First-principles data

When the etch step *InCl + HCl(g) → *InCl-Cl + H (on 1 O) (HCl splitting its H-Cl bond; once the site has reacted with 1 HCl) on InGaZnO₄ (amorphous, clean surface) (site with one In initially coordinated to four O (1.96, 2.01, 2.13, 2.22 Å), 1.16 nm² surface cell) is calculated with r2SCAN+rVV10 (remark: one patch of a glass that a learned potential made; the reference surface relaxed to a lower form; the saddle may be that of another motion; the site starts with other ligands than the equation's), the In-Cl distance at the transition state (a bond that the reaction forms) is 2.89 Å and the chlorine–hydrogen separation in the transition state for the bond that breaks is 1.28 Å.